DFT results

With DFT (r2SCAN), we obtain for Zr at the Σ11 (113)[11̄0] symmetric tilt grain boundary of fcc Cu (Cu-site substitution, d = 2.2 Å from the GB plane, GB area per solute 0.85 nm²) (remark: this method missed its lab check) a segregation energy from a substitutional site in bulk Cu (negative if bound) of -0.13 eV.